Computed values

Crystal & Space group & Theory & Remark & ΔE_mix vs. Fm-3m Sr and Fm-3m Li [meV/atom] \\
\hline
cubic Sr3Li & Pm-3m, no. 221 & SCAN & doubtful: it includes the strain energy of another functional's geometry & 69.89 \\